{"compound": "AlSCl", "space_group": "P21/m, No. 11", "system": "neutral H_{i} defect, 48-site supercell", "method": "r2SCAN+D3(BJ)", "largest displacement of a host atom [Å]": 1.338}
{"compound": "TiNb2V", "space_group": "F-43m, No. 216", "system": "(110) surface plane, 4.5 Å slab", "method": "r²SCAN", "density of states within about 0.2 eV of the Fermi energy [states/eV per atom]": 1.014, "spin polarization around the Fermi energy [%]": 4.04, "maximum local spin moment [Bohr magnetons]": 2.004}